DFT results

We ran HSE06 on monoclinic iron nickel selenide FeNiSe₄ (P2₁/c) and found that its net moment is 0.33 μB/atom.